ScHfSi (#26)
functional: DFT (r2SCAN)
formation energy: -0.63 eV per atom